Computed values

| Compound | System | Theory | Remark | Total energy relative to the perovskite end members (0.5 BaTiO3 + 0.5 SrZrO3) [meV per formula unit] |
|---|---|---|---|---|
| BaTiO3-based perovskite alloy with 4 Sr on the Ba sublattice and 4 Zr on the Ti sublattice per 8 formula units | 1 SQS cell, stress = 0 | PBEsol | not checked against measurements | 57.4 |